DFT results

| Formula | Symmetry | Case | Method | Remark | E_form [eV] |
|---|---|---|---|---|---|
| RaGaAs | #156 | neutral As antisite on the Ga site (AsGa), 27-atom cell, from the pure elements | PBEsol | doubtful | 0.06 |
| MnFeSi | P3m1 | neutral Fe vacancy (next to 2 Mn and 6 Si), 36-atom cell, from the pure elements | r2SCAN+rVV10 | not the ground state; doubtful | 1.94 |
| La2Pd3InSn4 | P-4m2 | neutral Sn vacancy (site 3 of 3), 30-atom cell, from the pure elements | HSE06 | doubtful: it includes the strain energy of another functional's geometry | 1.25 |
| Ca3Bi2Sb | #162 | neutral Sb self-interstitial (Sb_i), 36-atom cell, from the pure elements | PBEsol | doubtful | 0.59 |
| Pd3SbO8 | #166 | neutral H at an interstitial site (H_i), 24-atom cell, from the pure elements | HSE06 | doubtful: it includes the strain energy of another functional's geometry | -1.90 |
| CaNi3Si2 | #191 | neutral Ni antisite on the Si site (NiSi), 36-atom cell, from the pure elements | PBEsol | - | 1.33 |
| Mg2Ga9Al | #123 | neutral Mg vacancy (VMg), 24-atom cell, from the pure elements | PBEsol | - | 0.65 |
| La2CoPtO6 | #14 | neutral H at an interstitial site (H_i), 40-atom cell, from the pure elements | HSE06 | doubtful: it includes the strain energy of another functional's geometry | 1.85 |
| ScInZnSe3 | #63 | neutral In vacancy (VIn), 36-atom cell, from the pure elements | PBEsol | - | 0.73 |
| ZrSn4S7Se3 | P3m1 | neutral Se-on-Sn antisite (site 1 of 4), 45-atom cell, from the pure elements | PET-OMat-S+D3(BJ) (machine-learned potential) | - | 2.22 |
| Sc4InC2S | #187 | neutral N at an interstitial site (N_i), 32-atom cell, from the pure elements | PBEsol | - | -0.68 |
| HPbSeBr | #12 | neutral Se antisite on the Pb site (SePb), 24-atom cell, from the pure elements | PET-OMat-S (machine-learned potential) | doubtful: it includes the strain energy of another functional's geometry | 1.67 |
| CuH3NCl | I213 | neutral N-on-Cl antisite, 48-atom cell, from the pure elements | PBEsol | - | 5.38 |
| Bi4V2O11 | #2 | neutral O self-interstitial (O_i), 34-atom cell, from the pure elements | optB88-vdW | doubtful: it includes the strain energy of another functional's geometry | -0.02 |
| La2Pt4AuSn3 | P-4m2 | neutral Pt vacancy (site 1 of 3), 30-atom cell, from the pure elements | PBEsol | - | 0.73 |
| Au5Zn4Ge | P4/mmm | neutral Au vacancy (site 1 of 3), 40-atom cell, from the pure elements | PBEsol | - | 0.59 |
| Ta2Al | #141 | neutral Ta vacancy (VTa) (next to 4 Al and 8 Ta), 24-atom cell, Al-rich | r2SCAN | - | 2.49 |
| Sc3Fe4Ge2Si2 | #71 | neutral Sc vacancy (VSc) (6-fold site), 33-atom cell, from the pure elements | r2SCAN | not the ground state | 3.70 |
| In4GaP5 | #82 | neutral In vacancy (VIn), 30-atom cell, from the pure elements | r2SCAN+rVV10 | doubtful: it includes the strain energy of another functional's geometry | 4.78 |
| TiNi7 | #187 | neutral Ni vacancy (VNi) (site 2 of 3), 24-atom cell, Ni-rich | PET-OMat-S (machine-learned potential) | - | 1.48 |
| Pt6PdNi | P4/mmm | neutral Pt vacancy (next to 4 Ni and 8 Pt), 32-atom cell, from the pure elements | PBEsol | - | 1.26 |
| BaNiRuGe2 | #119 | neutral Ru antisite on the Ni site (RuNi), 25-atom cell, from the pure elements | HSE06 | doubtful: it includes the strain energy of another functional's geometry | 0.14 |
| CdZnSeTe | R3m | neutral Cd interstitial, 28-atom cell, from the pure elements | PET-OMAD-S (machine-learned potential) | - | 1.20 |
| NiSe2 | - | neutral Se antisite on the Ni site (SeNi) in a sheet, 36-atom cell, Se-rich | r2SCAN | - | 0.98 |